Calculated properties

crystal & space group & system & theory & remark & result \\
\hline
an isolated pair of neutral Sn and Ba atoms & - & lowest electronic state found, relative to the separate atoms & scalar-relativistic ωB97M-V & not checked against measurements & pair interaction energy at an interatomic distance of 2.4 Å 0.892 eV; pair interaction energy at an interatomic distance of 2.6 Å -0.010 eV; pair interaction energy at an interatomic distance of 2.8 Å -0.657 eV \\
lutetium-doped wurtzite GaN (41.7% of cation sites) & - & unstressed single-domain crystal, disorder represented by a single Ga₂₈Lu₂₀N₄₈ quasirandom cell & r2SCAN+rVV10 & - & clamped-ion piezoelectric coefficient e33 -0.77 C/m2; ionic contribution to the piezoelectric coefficient e33 2.65 C/m2; clamped-ion elastic constant C33 332 GPa \\
the reaction CHNH* → CH* + NH* on Al-terminated θ-CuAl2(001) & - & - & optB88-vdW//rev-vdW-DF2 & the same calculation in rev-vdW-DF2 missed its lab check & activation energy from the adsorbed reactant 0.91 eV \\
isolated neutral Br–Cs diatomic system & - & lowest electronic state found, relative to the separated-atom limit & scalar-relativistic r2SCAN & not checked against measurements & pair interaction energy at an interatomic distance of 2.2 Å 0.349 eV; pair interaction energy at an interatomic distance of 2.4 Å -2.149 eV; pair interaction energy at an interatomic distance of 2.6 Å -3.434 eV \\
aqueous cleavage of the Ge-H bond of GeH(GeH3)2-H (a cluster model of germanium) by water (helped by HF) & - & direct mechanism with no adduct intermediate, 3 additional explicit waters, etchant concentration 1 mol/L & ωB97M-V/SMD//B3LYP-D4 & this method missed its lab check & E_el(reactant complex) − E_el(separated reactants) -29.0 kJ mol⁻¹; electronic energy of the transition state relative to the separated reactants (Ge-O forms, Ge-H breaks and H transfer) 95.5 kJ/mol; electronic energy of the exit-channel complex relative to the separated-reactant asymptote -8.2 kJ mol⁻¹ \\
gas-phase electron-impact dissociative ionization TaHCl₄ + e⁻ → Cl⁺ + TaHCl₃ + 2e⁻ & - & - & CCSD(T)//ωB97X-D3(BJ) & not checked against measurements & minimum energy thermochemically required for the reaction at 0 K 16.85 eV \\
gas-phase dissociation TaCl4(OSiMe3) → TaCl4 + OSiMe3 & - & - & PBE0-D3(BJ)//ωB97X-D3(BJ) & not checked against measurements & dissociation energy at 0 K 4.82 eV \\
monoclinic HfO₂(001) film with Ti₃AlC(001) top and bottom electrodes & - & O atom (bonded to 3 Hf at 2.06 to 2.11 Å; 4.9 Å into the monoclinic HfO2(001) from the electrode's outer plane) in a stack & PBEsol ΔSCF on r2SCAN geometries & atoms' shifts narrowly missed their lab check; one small model of the interface; the stack's own moments are left out; the shift's zero is unsure by a few tenths of an eV & O 1s peak shift towards higher binding energy from the average position in monoclinic HfO₂(001) at 3 to 5.5 Å from the metal surface -0.03 eV; oxygen 1s chemical shift excluding final-state screening, referred to the average photoemission line in monoclinic-phase HfO₂(001) between 3 and 5.5 Å from the metal -0.07 eV; final-state contribution to the O 1s core-level shift relative to the mean line 3 to 5.5 Å from the metal in monoclinic HfO₂(001) 0.04 eV \\
clean Si(100) surface with the p(2×2) buckled-dimer reconstruction & - & one impact of a neutral 50 eV Ar atom, projectile launched perpendicular to the surface, aimed to miss top-layer silicon by 1.79 Å and silicon 1.4 Å deep by 0.84 Å, 0 K substrate, depths taken from the highest host atom, negative above it & r2SCAN molecular dynamics & one trajectory, not a mean & depth of the impinging particle after 0.8 fs of simulation time -3.32 angstrom; depth of the impinging particle after 5 fs of simulation time -2.67 angstrom; depth of the impinging particle after 9.2 fs of simulation time -2.02 angstrom; depth of the impinging particle after 13.4 fs of simulation time -1.37 angstrom; depth of the impinging particle after 17.8 fs of simulation time -0.72 angstrom; depth of the impinging particle after 22.3 fs of simulation time -0.08 angstrom \\
α-cristobalite SiO2(101) with 4.9 single silanols per nm² & - & Ta atom (in Cl3HTa; bonded to H and 3 Cl, and to 2 O of the surface) of the adsorbed product of the step O-TaCl4* + SiH4 → O-TaHCl3* + SiH3Cl (earlier: TaCl5 binds at O-H and loses Cl as HCl), coverage 0.61 per nm² & r2SCAN+rVV10 & the product may have lower forms & bond distance R(Ta–H) 1.76 angstrom; d_min(Ta–Cl) 2.25 angstrom; longest Ta–Cl bond length 2.35 angstrom; minimum adsorbate–substrate bond length d(Ta–O) 1.89 angstrom; longest Ta–O(surf) bond length 2.39 angstrom; height h above the top non-H atom of the adsorbate-free slab 1.2 angstrom \\
molybdenum disilicide & No. 139 & N substituting for Si at the (110) stacking fault, 1/4[1-11] translation across the fault plane & RPBE on r2SCAN geometries & not checked against measurements; a lower structure may be missing & E_seg at the site nearest the fault plane, negative for binding 0.020 eV; minimum segregation energy among sites near the fault, negative if attractive -0.270 eV \\
monoclinic hafnium oxide & No. 14 & interstitial silver atom (Agᵢ), spin magnetic moments of 1 and 0 μB in charge states 0 and -1, respectively & HSE & one charge is never the lowest (negative U); one vibration describes it poorly; the host also self-traps holes; such values missed their lab check & luminescence band width at 0 K for capture of a hole by the defect with charge -1 0.47 eV \\
amorphous In-Ga-Zn oxide (In:Ga:Zn = 3:1:2) & - & In atom (neighbours O at 2.02, 2.05, 2.14, 2.25, 2.43 and 2.46 Å; nearest metal Ga at 3.09 Å; 3.33 Å from the defect) at interstitial H (charge 0; as H on metal; nearest metals Zn at 1.7 Å, Zn at 1.9 Å, Zn at 2.7 Å, In at 3.0 Å and Zn at 3.1 Å) & LAK on r2SCAN geometries & a learned potential made the glass; the structure isn't a minimum in HSE06; this form is never the stable one in HSE06 & s-channel spin population in the atom's projector augmented-wave sphere -0.001 electrons; p-projected spin density integrated over the atomic PAW sphere -0.001 electrons; d-projected spin population within the atomic PAW sphere 0.000 electrons \\
abstraction TiF₄(g) + SiCl₃(g) → TiF₃(g) + SiCl₃F(g) & - & - & ωB97M-V//ωB97X-D3(BJ) & this method missed its lab check on transition metals' reaction enthalpies & H(products) − H(reactants) at 298 K -112.8 kJ mol⁻¹; free enthalpy of reaction Δ_rG at 100 °C and 1 bar -115.2 kJ mol⁻¹; free enthalpy of reaction Δ_rG at 200 °C and 1 bar -115.6 kJ mol⁻¹; free enthalpy of reaction Δ_rG at 300 °C and 1 bar -116.0 kJ mol⁻¹; free enthalpy of reaction Δ_rG at 400 °C and 1 bar -116.3 kJ mol⁻¹ \\
amorphous oxide of Ga and Zn in the atomic ratio 1:5 & - & Zn atom (neighbours O at 1.92, 1.94, 1.96 and 2.02 Å; nearest metal Ga at 2.70 Å; 2.36 Å from the defect) at interstitial H (charge 0; as H on metal; nearest metals Zn at 1.7 Å, Zn at 1.7 Å, Zn at 2.4 Å, Ga at 3.0 Å and Ga at 3.3 Å) & HSE06 on r2SCAN geometries & a learned potential made the glass; this form is never the stable one in HSE06 & s-channel spin population in the atom's projector augmented-wave sphere -0.002 electrons; p-projected spin density integrated over the atomic PAW sphere -0.003 electrons; d-projected spin population within the atomic PAW sphere 0.002 electrons \\
gaseous TaH2F & - & name: fluorodihydridotantalum & PBE0-D3(BJ)//ωB97X-D3(BJ) & not checked against measurements & vertical ionization energy 8.26 eV; adiabatic ionisation energy 7.94 eV; vertical EA 0.54 eV \\